Calculated properties

MoPd3 in R-3m, (11-20) surface, 11.0 Å film; mTASK; workfunction 3.79 eV
Ta2GaC MAX phase in P63/mmc, Pb substituting for Ga, 1 in 8; DFT-LDA; density of electronic states g(E) within roughly 0.4 eV on either side of the Fermi level 0.386 states/eV per atom
AgInP2Se6 in P-31c, 2D sheet, 4 monolayers; r²SCAN+D3(BJ); cleaving energy 0.32 J/m2
berndtite (SnS2) in P-3m1, 2D sheet, 3 monolayers; PBEsol+D3(BJ); calculated Eg 1.51 eV [experimental value: SnS2 (P-3m1): band gap = 2.27 eV (monolayer)]